| Formula | Case | Functional | Remark | Result |
|---|---|---|---|---|
| a free-standing (111) film of 5 cation layers cut from polar orthorhombic (Pca21) ZrO2 | polar axis c, with 4 × (O replaced by NH) on each face per 46 Å² cell | r²SCAN on r²SCAN+rVV10 geometries | not checked against measurements; includes the effect of the field from its faces' net charge | surface excess energy per unit area, averaged over the top and bottom surfaces and referenced to the crystal and free NH3 and H2O at 0 K 2.906 J m⁻²; E_rel w.r.t. bulk monoclinic P21/c, NH3(g) and H2O(g) at 0 K 880.1 meV per cation; ΔE_rxn of the bare slab with NH3, evolving H2O, per O exchanged for NH (negative if exothermic) 1.112 eV |
| free-standing (100) slab of tetragonal (P42/nmc) Hf0.5Zr0.5O2 with 4 cation layers | indexed on a 3.6 × 3.6 × 5.2 Å cell, Hf and Zr in alternate planes, bare | one-shot HSE06 on r²SCAN+rVV10 orbitals and geometries | not checked against measurements; the film left that phase as it relaxed, and what it became depends on the search | surface excess energy per unit area relative to the parent crystal, averaged over both sides 1.096 J m⁻²; ΔE vs. bulk monoclinic (P21/c) 759.9 meV per cation |
| a free-standing (100) film of 8 cation layers cut from tetragonal (P42/nmc) HfO2 | indexed on a 3.6 × 3.6 × 5.2 Å cell, in-plane lattice relaxed, with areas as cut, bare | HSE06 on r²SCAN+rVV10 geometries | not checked against measurements; the film left that phase as it relaxed, and what it became depends on the search | surface excess energy per unit area relative to the parent crystal, averaged over both sides 0.685 J m⁻²; ΔE vs. bulk monoclinic (P21/c) 351.4 meV per cation; unsigned vacuum potential jump ΔV_vac between opposite faces 0.00 eV |